Formula & Space group & Case & Theory & Remark & ⁶⁹Ga isotropic hyperfine coupling [MHz] & Ga-69 dipolar hyperfine constant A$_{dip}$ (A∥ = A$_{iso}$ + 2A_dip) [MHz] \\
\hline
wurtzite GaN & P6$_{3}$mc, No. 186 & Fe$_{\mathrm{Ga}}$-Be$_{\mathrm{Ga}}$ pair, charge -1, spin 5/2, about C1 symmetry, nucleus: Ga with 4 N at 1.93 to 1.97 Å, 3.12 Å from the atom with the most spin, mean of 2 alike & DD-PBE0 on HSE06 geometries & the isotropic part lacks core polarization & 10.1 & 1.15 \\